transition-state theory on ωB97M-V//r2SCAN+rVV10 run on α-cristobalite SiO₂(101) surface with 4.9 OCH₃ groups per nm², reaction BuSH → SBu* + H* (by S-H scission, opening one of the surface's Si-O bonds; BuSH = butanethiol), 1.63 nm² periodic slab, gas held at 10 Pa (remark: r2SCAN+rVV10 missed its lab check on sticking probabilities; with estimated vibrations) finished: lg(k/s⁻¹) for the reaction starting from the adsorbed state, 250 °C = -8.5
harmonic transition-state theory on r2SCAN+rVV10//rev-vdW-DF2 run on decomposition of adsorbed AlI to Al and I adatoms over aluminum-terminated Al₃Ta(110) (remark: the same calculation in rev-vdW-DF2 missed its lab check on barriers; the saddle has no imaginary mode on a rigid slab) finished: common logarithm of the rate constant of the back reaction in s⁻¹ per site, at 300 °C and unit coverages = 8.6, log10 of the probability of reaction per surface impingement from the gas at 300 °C = 0.0
rev-vdW-DF2 run on the reaction CCCHO* → CHCC* + O* on Rh(211) (remark: this method missed its lab check) finished: Ea from the adsorbed reactant = 1.02 eV
r2SCAN on HSE06 geometries run on Si, Tcᵢ center, charge 0, spin 1/2, about D2d symmetry, nucleus: Si with 4 Si at 2.33 to 2.36 Å, 4.78 Å from the atom with the most spin, mean of 4 alike (remark: sensitive to the k-mesh; the isotropic part lacks core polarization) finished: ²⁹Si a_iso = 6.14 MHz, anisotropic ²⁹Si hyperfine constant b (A∥ = a + 2b) = 0.28 MHz
r2SCAN ΔSCF on HSE06 geometries run on amorphous Al2O3 on bixbyite In2O3(001), In atom (bonded to 5 O at 2.06 to 2.38 Å; 2.5 Å from the defect's centre; 0.9 Å into the bixbyite In2O3 from the interface) at an O vacancy (charge +2; 1.2 Å into the amorphous Al2O3 from the interface) in a stack (remark: atoms' shifts narrowly missed their lab check; one small model of the interface) finished: core-level In 3d binding-energy shift (relative to the mean line inside the bixbyite In2O3 without the defect) = 1.14 eV
r2SCAN run on amorphous InGaZnO4 of low density (5.53 g/cm³), O atom (neighbours Zn at 2.06 Å (which has 4 O), In at 2.09 Å (5 O), In at 2.12 Å (3 O), In at 2.17 Å (5 O); 2.53 Å from the defect) at an O vacancy holding one H (charge -1; as H on metal; the missing O was bonded to 1 In, 1 Ga and 1 Zn; nearest metals Ga at 1.8 Å, Zn at 1.9 Å, In at 2.6 Å, Ga at 2.8 Å and Ga at 3.4 Å) (remark: such values missed their lab check; a learned potential made the glass; metals trap two of the electrons, and in HSE06 such forms are almost never as stable as charge +1; the sign means little, as η is near 1) finished: oxygen-17 quadrupolar coupling C_Q = 2.02 MHz, EFG asymmetry parameter η = 0.99
HSE06 ΔSCF on r2SCAN+rVV10 geometries run on a-HfO₂ functionalized with OH at 6.7 groups/nm², C atom (bonded to H and 2 O) of intact adsorbed HCOOH, adsorbate coverage of 0.84 per nm² (remark: not checked against measurements; one small patch, and a learned potential made the glass; at best metastable, as a reacted form is lower; less sure, as electrons probably drifted into a level that the hole pulls down) finished: ΔEb(C 1s) relative to the C site with bonds to H and 2 O in an isolated HCOOH molecule = -1.71 eV
HSE06 on r2SCAN geometries run on amorphous In-Ga-Zn oxide (In:Ga:Zn = 1:1:4), O atom (neighbours Zn at 1.90 Å (which has 3 O), Zn at 1.97 Å (4 O), Zn at 1.98 Å (4 O), Zn at 2.25 Å (5 O); 2.46 Å from the defect) at interstitial H (charge 0; as H on metal; nearest metals Zn at 1.7 Å, In at 2.0 Å, Zn at 2.7 Å, In at 2.8 Å and Zn at 3.2 Å) (remark: a learned potential made the glass; the structure isn't a minimum in HSE06; this form is never the stable one in HSE06) finished: s-projected atomic spin population (PAW sphere) = 0.003 electrons, atomic p spin population (PAW sphere) = 0.155 electrons
rev-vdW-DF2 run on the reaction CH2C(CH)CH2* → CH2C(C)CH2* + H* on Ru(10-11) finished: dTS(C-H), breaking bond = 1.45 Å, ν‡ (magnitude of the imaginary frequency, fixed slab) = 673 cm-1, net Bader charge of the adsorbate at the transition state = -0.72 e, ΔE_ZPE‡ for the forward reaction = -0.11 eV
r2SCAN run on Cu (space group Fm3̄m), substitutional Ga on the Cu site at the maximum of the generalized stacking fault energy (GSFE) curve for 1/6[112̄] slip on the (111) plane (remark: not checked against measurements) finished: segregation energy at the site closest to the fault plane (negative = bound) = -0.051 eV, Δγ per 1% of sites (dilute random solution estimate) = -2.9 mJ/m²
ωB97M-V/C-PCM//B3LYP-D4 run on the aqueous oxidation of the Ge-Ge bond of GeH(SiH3)2-GeH3 (a cluster model of SiGe) by peracetic acid, 3 further explicit waters, etchant at 1 mol/L, one-step oxidation (remark: this method missed its lab check; the change with temperature is unreliable; B3LYP-D4 and ωB97M-V disagree, so the saddle may be misplaced; probably too high, as this functional overestimates saddles with a long O-O bond; ωB97M-V's barriers for Ge and SiGe are far above those from measured etch rates) finished: log10(k_Eyring/s⁻¹) per bond at 80 °C with 1 mol/L etchant = -13.2
PBE0-D3(BJ)//ωB97X-D3(BJ) run on reactant complex of the gas-phase protolysis Ir(MeCp)(cod) + HCl → Ir(cod)Cl + MeCpH, singlet; MeCpH: 1-methylcyclopentadiene, cod: 1,5-cyclooctadiene (remark: not checked against measurements) finished: enthalpy change from the free reactants at 298 K = -34.2 kJ/mol
PBE0-D3(BJ)/SMD//B3LYP-D4 with 12 explicit outer waters run on aqueous half-reaction [Ru(NH3)4(H2O)2]³⁺ + e⁻ ⇌ [Ru(NH3)4(H2O)2]²⁺ (remark: the method's mean absolute error on like measurements is 0.19 V) finished: E°_red (vs. SHE) = 0.04 V
PBEsol on r2SCAN+rVV10 geometries run on layered Ruddlesden-Popper perovskite Sr₂SnO₄, fully relaxed, space group P42/ncm, axes of the ideal Ruddlesden-Popper cell with a ≤ b (remark: not checked against measurements) finished: average a-axis dynamical effective charge of oxygen = -2.26 e, site-averaged b-axis Born effective charge of oxygen = -2.26 e, average dynamical effective charge of oxygen in the c direction = -2.21 e
r2SCAN+rVV10 run on SiH2(NEt2)2 adsorbed on Si0.5Ge0.5(100)-(2×1), with one H on each dimer atom, not dissociated, surface concentration 0.41E14 cm-2 (remark: not checked against measurements; one random arrangement of the alloy) finished: E_ads (negative for stable adsorption) = -0.60 eV
RPBE//rev-vdW-DF2 run on the reaction Mo((CH3)3CN)2* → Mo((CH3)3CN)* + (CH3)3CN* on Mo(110) (remark: a ligand is bound by another atom than usual; the saddle is mainly another motion than the bond's breaking) finished: Ea from the adsorbed reactant = 0.32 eV
vdW-DF2 run on SiH₄ on bare t-W₂N(001) (β-Mo₂N structure type), coverage 0.68 per nm², reacted: split into SiH (on W) and 3 × H (on W), 3 Si-H bonds opened (remark: the same calculation in r2SCAN+rVV10 missed its lab check; the clean slab has a lower form in this method; the surface is metastable, as it has a lower form) finished: reactive chemisorption energy, gas-phase reference (negative = exothermic) = -2.61 eV
LC-ωPBE-D3(BJ)/SMD//B3LYP-D4 run on the aqueous cleavage of the Ge-H bond of Ge(GeH3)3-H (a cluster model of germanium) by HF, 3 further explicit waters, etchant at 1 mol/L, direct path with no adduct (remark: this method missed its lab check) finished: G(reactant complex) − G(separated reactants) at 25 °C = 23.2 kJ/mol, G(TS) − ΣG(isolated reactants) at 25 °C for Ge–F formation and Ge–H scission with H transfer = 150.2 kJ/mol, relative free energy of the product complex (PC) at 25 °C, with the sum of the isolated reactants set to zero = 28.1 kJ/mol
r2SCAN run on Al₂NiSc (space group Cmcm) (remark: not checked against measurements) finished: Ni s contribution to the projected density of states at the Fermi level = 1 %, Ni-p fraction of the projected DOS at the Fermi energy = 3 %, Ni d-state weight in the summed PDOS at EF = 16 %
HSE06 run on S-decorated O vacancy near the interface of amorphous Al₂O₃ on amorphous In₃GaZn₂O₈, 0.4 Å into the a-In₃GaZn₂O₈ from interface 1 (remark: one site in one model; the glass itself may hold the carrier; includes a wider rearrangement of the stack; this method missed its lab check) finished: Fermi level above the amorphous In₃GaZn₂O₈ VBM at which charge states +2 and 0 have equal formation energy = 2.03 eV
rev-vdW-DF2 run on an adlayer of NO on Si-terminated C54-TiSi2(111), 1.36 nm² cell (remark: not checked against measurements; the surface itself rearranges; the program warned about an electronic state) finished: E_ads per adsorbate at 13.2 nm⁻² (average, negative = bound) = -1.93 eV
PBEsol run on antipolar orthorhombic (Pbca) HfO2 with Ca on 6.25% of the cation sites and Mo on 6.25% of the cation sites, stress-free, one quasi-random Hf28Ca2Mo2O64 cell (remark: not checked against measurements) finished: short lattice constant of the pseudocubic cell = 4.999 Å, median of the three pseudocubic lattice parameters = 5.059 Å, length of the longest pseudocubic cell edge = 5.216 Å
binary-encounter-Bethe (BEB) theory on Hartree-Fock orbitals with an ωB97M-V threshold run on gaseous GeBr3I, name: tribromoiodogermane (remark: not checked against measurements) finished: electron-impact TICS at 12 eV = 0.913 Å², electron-impact TICS at 15 eV = 4.12 Å², electron-impact TICS at 20 eV = 9.29 Å², electron-impact TICS at 30 eV = 15.2 Å², electron-impact TICS at 50 eV = 19.1 Å², electron-impact TICS at 70 eV = 19.1 Å²
DD-RSH-CAM run on 4H-SiC, Pt(Si) center, substitutional site 2b, coordination number 4 with C ligands, mean bond length at the site 1.89 Å finished: 300 K emission peak width (FWHM) for capture of a VBM hole by the -1 charge state = 0.39 eV
a mean-field microkinetic model on RPBE//rev-vdW-DF2 (worse than guessing on published processes) run on three-step thermal ALD of CoAl on the Al/Co-terminated (110) surface of CoAl with Co(acac)3, Al(CH₃)₂Cl and H₂ pulsed in that order, doses: 10 Pa for 2 s then 100 Pa for 10 s then 100 Pa for 10 s, with 5 s purges, acac: acetylacetonate (remark: this model missed its lab check; the model has no sink for the precursor's carbon, so any that stays limits growth; no growth of CoAl; that may be false, as this functional puts deposition too far uphill; not yet steady) finished: net growth per cycle of aluminum at a deposition temperature of 400 °C = 0.00 atoms/nm², net growth per cycle of cobalt at a deposition temperature of 400 °C = 0.00 atoms/nm²
optB88-vdW//r2SCAN+rVV10 run on bare TiN(100), reaction RuCp2 → Ru(C5H5)* + C5H5* (RuCp2 = bis(cyclopentadienyl)ruthenium), 1.16 nm² cell (remark: r2SCAN+rVV10 missed its lab check on barriers; a structure isn't fully relaxed) finished: Ea from the adsorbed state = 2.09 eV, transition-state energy relative to the separated reactants = 1.34 eV
PBE0-D3(BJ)//ωB97X-D3(BJ) run on dipolar dissociation (DD) channel e⁻ + Ga(OH)₃ → [OH]⁻ + [Ga(OH)₂]⁺ + e⁻ (gas phase) (remark: not checked against measurements) finished: thermodynamic threshold (T = 0 K) = 10.39 eV
r2SCAN+rVV10 run on fluorinated silica glass (SiOF) at 7 at.% F (simulated as Si₃₆F₈O₆₈), reaction Si-O + H2O → Si-OH + H-O of one molecule with one Si-O bond, at the saddle point for breaking a typical 1.62 Å bond between the Si under attack (4 O neighbors) and the leaving O (2 Si neighbors, bond angle 135°) (remark: the glass is a bond-switching model) finished: Bader charge on Si at the site of attack = 3.27 e, leaving O Bader charge = -1.54 e, Bader charge on the O atom of the molecule = -1.37 e, partial charge (Bader) on the transferred H = 0.65 e
HSE06-D3(BJ)//r2SCAN+rVV10 run on clean Si(001)-2×1, with its top layer of Ge, reaction Ga (adatom) + Ge (top layer) → Ga (top layer) + Ge (adatom) (an adatom's exchange into the top layer), 2.36 nm² cell (remark: not checked against measurements) finished: activation energy = 0.99 eV, barrier for the reverse reaction = 0.60 eV
transition-state theory on r2SCAN+rVV10 run on Ta₂O₅ in non-crystalline form, reaction Ta-O + H2 → Ta-H + H-O of one molecule with one Ta-O bond, one bond selected for low ETS, r = 1.92 Å, CN(attacked Ta) = 5 O, CN(leaving O) = 2 Ta, θ(Ta–O–Ta) = 132° (remark: not checked against measurements; a learned potential made the glass; the search is unsure in glasses with a metal; reducing the cations instead may be far more favourable; the attacked bond doesn't fully break; no tunnelling or back reaction) finished: log₁₀ of the elementary-step rate constant in s⁻¹ once the molecule has reached the bond, at 400 °C = 6.1, log10 of the reaction rate per bond in s⁻¹ at 400 °C, in equilibrium with the gas at 1 bar = -1.8, log₁₀ of the elementary-step rate constant in s⁻¹ once the molecule has reached the bond, at 900 °C = 8.7, log10 of the reaction rate per bond in s⁻¹ at 900 °C, in equilibrium with the gas at 1 bar = 1.7
ωB97M(2)//PBE0-D3(BJ) run on gas-phase reaction ZnMe2(C2H4) → ZnMe2 + C2H4 (remark: not checked against measurements; a ligand is only loosely held) finished: bond dissociation enthalpy (BDE) at 298 K = 7.3 kJ/mol
harmonic transition-state theory on rev-vdW-DF2 run on transformation of surface-bound Mo(NH₂)I₂ into surface-bound Mo(HI)(NH)I on the Mo/N-terminated (001) facet of β-phase Mo₂N (remark: this method missed its lab check on barriers; the program warned about an electronic state; the barrier may be far too high, as the path may not begin at the reactant's lowest pose; only an estimate, as no saddle converged) finished: 200 °C forward rate constant, log10(k/s⁻¹) = -13.3, 300 °C forward rate constant, log10(k/s⁻¹) = -8.5, 400 °C forward rate constant, log10(k/s⁻¹) = -5.1, log10(k_rev/s⁻¹) at 300 °C = 7.9